Calculated properties

* Si: silicon with 2 P added and 3 Si removed, structure 1542ca: PBEsol energy referenced to the starting point -0.62 eV